r²SCAN run on tetragonal ordered Sr0.8Ca0.2F2 (space group I4/m, No. 87) finished: electron density-of-states effective mass = 0.54 m_e, effective density of states in the conduction band at 300 K = 9.9e+18 cm^-3, energy of the next conduction band above the lowest one = 1.26 eV, effective mass of holes = 3.7 m_e, hole density-of-states effective mass = 10 m_e, effective density of states in the valence band at 300 K = 8e+20 cm^-3
r²SCAN run on BaRh6B4 (space group P6/mmm) finished: partial DOS of Ba 5d states at E_F per eV and Ba atom = 0.063, partial DOS of Rh 4d states at E_F per eV and Rh atom = 0.32, partial DOS of B 2p states at E_F per eV and B atom = 0.16
r2SCAN with spin–orbit coupling run on monoclinic H2Na2Se (space group C2/c, No. 15) finished: VB spin splitting = 0.00 meV, VB spin-splitting coefficient α = 0.00 eV Å, magnitude of the conduction-band spin splitting = 0.00 meV, conduction-band spin-splitting coefficient α = 0.00 eV Å
r2SCAN+U+rVV10 run on KNa2MnBr6 (space group P1) finished: effective electron mass at 5° to the [110] direction = 5.4 m_e, effective electron mass at 20° to the [1−1−1] direction = 11 m_e, effective electron mass at 23° to the [1−11] direction = 35 m_e
r²SCAN run on monoclinic KS3TcTi (space group P21/m, No. 11) finished: E_f = -1.23 eV/atom
r2SCAN+U run on NiGeIrO6 (space group P-31c) finished: E_f = -1.23 eV/atom
r2SCAN+rVV10 run on tetragonal In2SeSn (space group I-42d, No. 122) finished: reflectance at 450 nm = 38 %, reflectance at 550 nm = 39 %, reflectance at 633 nm = 42 %, reflectance at 650 nm = 42 %
HSE run on PrH2I (space group R-3m) (remark: 4f levels left out) finished: calculated E_g = 2.41 eV
r2SCAN+U run on monoclinic F5OV3 (space group C2/m, No. 12) finished: ⟨q_Bader⟩(V) = 1.75 e, ⟨q_Bader⟩(O) = -1.24 e, ⟨q_Bader⟩(F) = -0.80 e
r2SCAN+rVV10 run on orthorhombic AuGe3Te4 (space group Imm2, No. 44) finished: electron occupation of the 5d subshell per gold atom = 9.7, barycentre of the filled part of the Au 5d band referenced to the Fermi energy = -4.33 eV, electron occupation of the 4s subshell per germanium atom = 1.8, barycentre of the filled part of the Ge 4s band referenced to the Fermi energy = -7.76 eV, electron occupation of the 4p subshell per germanium atom = 2.3, electron occupation of the 5s subshell per tellurium atom = 1.8
r2SCAN shifted to the HSE06 gap run on rhombohedral F12OTl2Zr3 (space group R-3m, No. 166) finished: refractive index extrapolated to infinite wavelength = 1.73, ε_inf = 2.98, n at 589 nm = 1.75, zero-frequency electronic birefringence Δn(0) = 0.014, Δn at 589 nm = 0.015, Abbe number V_d = 47
r²SCAN run on orthorhombic Mg3RhZn (space group Pmmn, No. 59) finished: bulk modulus B_0 = 66 GPa